{"compound": "amorphous ternary oxide containing gallium and zinc in a mole ratio of 2 to 1", "system": "Zn atom (bonded to 4 O at 1.88 to 2.07 Å), pristine structure from quench run 1", "method": "LAK on r2SCAN geometries", "remark": "such values missed their lab check; a learned potential made the glass", "⁶⁷Zn C_Q [MHz]": -28.5}
{"compound": "bare Cu(111)", "system": "C atom (in CO; bonded to O, and to 3 Cu of the surface) of reacted tricarbonyl(1,3-cyclohexadiene)ruthenium (split into C8H8O2Ru (on Cu) and CO (on Cu)), coverage 1.14 per nm²", "method": "PBEsol ΔSCF on r2SCAN+rVV10 geometries", "remark": "not checked against measurements; other products may be lower", "core-level C 1s binding-energy shift (relative to C bonded to O and Ru in gaseous Ru(chd)(CO)3, after adding the adsorbate-free surface's work function) [eV]": -2.33}
{"compound": "the gas-phase dissociative electron attachment e⁻ + ScCl3(CO) → ScCl2(CO) + Cl⁻", "method": "ωB97M-V//ωB97X-D3(BJ)", "remark": "not checked against measurements; unsure, as CCSD(T) disagrees", "thermodynamic threshold energy at 0 K [eV]": 1.19}
{"compound": "a free-standing (101) film of 3 cation layers cut from polar orthorhombic (Pca21) ZrO2", "system": "polar axis c, bare, faces named by its polarization as cut", "method": "r2SCAN+rVV10", "remark": "not checked against measurements; the film left that phase as it relaxed, and what it became depends on the search; the k-mesh can miss a band edge", "IP of the P+ surface [eV]": 6.99, "ionization energy (IE) at the face with negative polarization charge [eV]": 6.99, "electron affinity χ of the positively poled surface [eV]": 3.18, "electron affinity (EA) on the face with negative polarisation charge [eV]": 3.17, "calculated band gap (counting any surface states) [eV]": 3.82}
{"compound": "protonolysis channel of the gas-phase MoF6 + CH3CH(CH3)OH reaction leading to Mo(CH3CH(CH3)O)F5 + HF", "method": "ωB97X-D3(BJ)", "Δ_rS(298 K, 1 bar) [J/(mol K)]": -6.4, "zero-point energy difference (products minus reactants) [kJ mol⁻¹]": -6.2}
{"compound": "RhSi", "space_group": "P213", "system": "free-standing 1.07 nm diameter [110] nanowire, 46 atoms per repeat, as Rh23Si23", "method": "r2SCAN", "density of states at the Fermi level [states/(eV atom)]": 0.332}
{"compound": "the gas-phase protolysis WCl5 + HI → WCl4I + HCl", "method": "PW6B95-D3(BJ)//ωB97X-D3(BJ)", "remark": "the same calculation in ωB97M-V missed its lab check on transition metals' reaction enthalpies; strong spin-orbit coupling is left out", "Δ_rH(298 K) [kJ mol⁻¹]": -7.8}
{"compound": "additional F atom in a-Ta4N5", "system": "results from individual cells averaged", "method": "r2SCAN", "remark": "not checked against measurements; a most stable site has a host atom moved to another place, and a lower one may have been missed; a learned potential made the glass", "zero-point correction to the solution energy at the most stable site (from F2 gas) [eV]": 0.03}
{"compound": "isolated slab with 7 metal-atom layers built from bulk P21/c Hf0.5Zr0.5O2 in the (100) orientation", "system": "alternately stacked hafnium and zirconium planes, uncoated", "method": "r2SCAN+rVV10", "remark": "not checked against measurements; the k-mesh can miss a band edge", "ionisation energy on the higher-vacuum-level side [eV]": 7.47, "ionisation energy I measured to the lower of the slab's two vacuum levels [eV]": 7.24, "higher-vacuum-level-side electron affinity [eV]": 3.51, "lower-vacuum-level-side electron affinity [eV]": 3.28, "calculated band gap (counting any surface states) [eV]": 3.96}
{"compound": "the reaction Rh(acac)2* → Rh(acac)* + acac* on Rh(111)", "system": "acac: acetylacetonate", "method": "harmonic transition-state theory on RPBE//rev-vdW-DF2", "remark": "DFT didn't follow the whole path", "base-10 logarithm of the forward reaction rate constant in s⁻¹ at 200 °C": 5.8, "base-10 logarithm of the forward reaction rate constant in s⁻¹ at 300 °C": 7.3, "base-10 logarithm of the forward reaction rate constant in s⁻¹ at 400 °C": 8.3, "log10 k_b (s⁻¹ per site, unit coverages) at 300 °C": 7.4}
{"compound": "a-Ta2O5 (4.7 OH/nm²)", "system": "reaction C4H12NOSi* + H* → C4H13NOSi at a full inhibitor layer of bis(dimethylamino)dimethylsilane (bound by SiMe2(NMe2)2 + H* → SiC4H12N* + C2H7N; 3.1 per nm²), lateral cell area: 1.27 nm²", "method": "transition-state theory on rev-vdW-DF2//r2SCAN+rVV10", "remark": "r2SCAN+rVV10 missed its lab check on layers' densities and losses; one patch of a glass that a learned potential made; the loss may only thin the layer; the slab has a lower form", "log10 of the net rate per site in s⁻¹ at 150 °C, for this reaction in the absence of competing ones": -0.8, "log10 of the net rate per site in s⁻¹ at 250 °C, for this reaction in the absence of competing ones": 3.2, "log10 of the net rate per site in s⁻¹ at 350 °C, for this reaction in the absence of competing ones": 6.0, "log10 of the net rate per site in s⁻¹ at 450 °C, for this reaction in the absence of competing ones": 8.0}
{"compound": "hydroxylated α-Al2O3(0001) (15.3 bridging OH/nm²)", "system": "Al atom (in C3H9Al, which has no bond to the surface; bonded to 3 C) of the adsorbed product of the step O-SiMe3* + Al2Me6 → O-Al2Me5* + SiMe4 (earlier: SiMe3(NMe2) binds at O-H and loses NMe2 as HNMe2), surface coverage 0.73 nm⁻²", "method": "r2SCAN ΔSCF on r2SCAN+rVV10 geometries", "remark": "its lab check passed, but had no case like this; the product may have lower forms", "ΔE_B(Al 2p3/2) relative to the substrate line [eV]": -0.28, "Al 2p3/2 initial-state shift vs. the substrate line [eV]": -0.38, "relaxation contribution to the Al 2p3/2 chemical shift with respect to the substrate peak [eV]": 0.10}
{"compound": "amorphous ternary oxide containing indium and gallium in a mole ratio of 1 to 2", "system": "H atom (neighbours Ga at 1.55 Å (which has 3 O); nearest O at 2.81 and 2.82 Å) at an O vacancy holding two H (charge +1; as two H on metals; the missing O was bonded to 1 In and 2 Ga; nearest metals Ga at 1.8 Å, In at 2.4 Å, In at 3.1 Å, Ga at 3.3 Å and Ga at 3.4 Å)", "method": "HSE06 on r2SCAN geometries", "remark": "a learned potential made the glass; this form is never the stable one in HSE06", "N_s↑ − N_s↓ in the atom's PAW sphere [electrons]": 0.005}
{"compound": "Σ59 (553)[1-10] symmetric tilt grain boundary in bcc W", "method": "r2SCAN", "remark": "this method missed its lab check", "grain boundary energy [J m⁻²]": 2.872, "excess volume divided by interface area, δV [Å]": 0.29}
{"compound": "chlorine-passivated Si(100)-2×1 surface with a single Cl on every dimer atom", "system": "C atom (in C2HF3O2; bonded to 2 O and C, and to Si of the surface) of reacted CF3COOH (inserted into a surface Si-Si bond), surface coverage 0.85 nm⁻²", "method": "HSE06 ΔSCF on r2SCAN+rVV10 geometries", "remark": "other products may be lower", "BE(C 1s) relative to E_vac of the surface prior to adsorption (single-line experimental calibration) [eV]": 293.26}
{"compound": "the Σ3 (11-1)/(-1-15)[1-10] asymmetric tilt grain boundary in diamond-cubic Ge", "method": "PBEsol", "remark": "not checked against measurements; may not be converged; may depend on the cell's size", "W_sep (work of separation) [J m⁻²]": 1.75}